Computed values

At the r²SCAN level, a hexagonal Zn$_2$Ca(10$\bar{1}$2) slab (P6$_3$/mmc, #194) shows a workfunction of 2.79 eV.
At the r²SCAN level, an orthorhombic NiNbP(112) slab (Pnma, #62) (non-spin-polarized) shows a workfunction of 4.55 eV.
At the GGA-PBEsol level, the (001) surface of Ti6Ge5 (Ibam) shows a workfunction of 3.61 eV.
According to r²SCAN, an orthorhombic Mo$_3$Ti$_3$B$_4$(120) slab (Amm2, #38) has a workfunction of 4.47 eV.
According to r²SCAN, the (01-12) surface of Li3Ga2 (R-3m) has a workfunction of 2.97 eV.
According to r2SCAN+rVV10, a monoclinic GaY$_6$Te$_3$Se$_2$(131) slab (C2/m, #12) has a workfunction of 3.09 eV.
According to r²SCAN, a tetragonal CoFe$_2$B$_2$(301) slab (P4/mbm, #127) has a workfunction of 4.89 eV.
At the r²SCAN level, a tetragonal GaZrRh$_2$(100) slab (I4/mmm, #139) shows a workfunction of 4.07 eV.
At the r²SCAN level, the (11-2) surface of Hf4CuGe4 (C2/m) shows a workfunction of 4.36 eV.
At the r²SCAN level, a cubic RhFeNb$_6$(111) slab (Pm$\bar{3}$, #200) shows a workfunction of 3.65 eV.
According to r²SCAN, an orthorhombic Y$_5$Si$_4$(121) slab (Pnma, #62) has a workfunction of 2.62 eV.
According to r2SCAN+rVV10, the (100) surface of RuGa15Bi8P8 (C2) has a workfunction of 4.17 eV.
At the r²SCAN level, a B2 ZnTi(210) slab (Pm$\bar{3}$m, #221) shows a workfunction of 4.08 eV.
According to r²SCAN, the (100) surface of Ru2Be2Ga (P4/mbm) has a workfunction of 4.55 eV.
At the r²SCAN level, a hexagonal Al$_3$NiTi$_2$(10$\bar{1}$0) slab (P6$_3$/mmc, #194) shows a workfunction of 4.05 eV.
According to r²SCAN, the (100) surface of AcCoC2 (Amm2) (no spin) has a workfunction of 2.22 eV.
According to r²SCAN, a hexagonal VNdGe$_3$(21$\bar{3}$0) slab (P6$_3$/mmc, #194) has a workfunction of 4.37 eV.
At the r²SCAN level, an orthorhombic Sc$_5$Ge$_4$(100) slab (Cmce, #64) shows a workfunction of 4.90 eV.
According to DFT-LDA, a tetragonal Ti$_2$Si(101) slab (I4/mcm, #140) has a workfunction of 3.88 eV.
According to r²SCAN, a cubic PtSbTe(210) slab (P2$_1$3, #198) has a workfunction of 4.59 eV.
According to r²SCAN, an orthorhombic GaZr$_2$Si(110) slab (Amm2, #38) has a workfunction of 4.23 eV.
According to r²SCAN, an orthorhombic Pt$_2$ScSi(130) slab (Cmcm, #63) has a workfunction of 4.38 eV.
At the r²SCAN level, the (10-10) surface of C40 TaSi2 (P6422) shows a workfunction of 4.02 eV. In the lab, TaSi2 (P6222) shows a work function of 4.71 eV (298 K).
According to r²SCAN, an orthorhombic V$_2$Nb$_4$Si$_5$(251) slab (Ibam, #72) has a workfunction of 4.22 eV.
According to r²SCAN, an orthorhombic Y$_3$CBi(100) slab (Cmmm, #65) has a workfunction of 2.98 eV.
According to r2SCAN+rVV10, the (120) surface of BaAu3In3 (Pmmn) has a workfunction of 3.71 eV.
According to r2SCAN+rVV10, the (11-1) surface of Ac5Te7 (C2/m) has a workfunction of 3.25 eV.
At the r²SCAN level, a cubic CdRh$_2$Zr(331) slab (Fm$\bar{3}$m, #225) shows a workfunction of 4.12 eV.
At the r²SCAN level, a tetragonal Zr$_4$SiAs(211) slab (P4/mcc, #124) shows a workfunction of 3.93 eV.
According to r2SCAN+rVV10, the (001) surface of Ta5Se2 (I4/mmm) has a workfunction of 3.89 eV.
According to r²SCAN, the (0001) surface of K6PdPb2 (R-3m) has a workfunction of 1.81 eV.
According to r2SCAN+rVV10, a cubic AlSc$_3$O(110) slab (Pm$\bar{3}$m, #221) has a workfunction of 2.92 eV.